First-principles data

ωB97M-V//r²SCAN+rVV10 gives the reaction O-H* + TaCl5 → O-TaCl4* + HCl at a full inhibitor layer of (dimethylamino)trimethylsilane (bound by SiMe3(NMe2) + H* → SiC3H9* + C2H7N; 2.8 per nm²) on amorphous SiO₂ with 4.1 OH per 100 Å² of surface (1.45 nm² cell) (remark: not checked against measurements; one patch of a glass that a learned potential made; the slab has a lower form) an apparent activation energy relative to the separated reactants of 1.31 eV, an activation energy Ea referenced to the adsorbed state of 1.94 eV, a shift of the transition-state energy by the inhibitor, inhibited less uninhibited surface, each at its best site of 1.81 eV, an adsorbed-product state energy with respect to the isolated reactants of 0.02 eV and a reaction energy from the separated reactants to the separated products of 0.23 eV.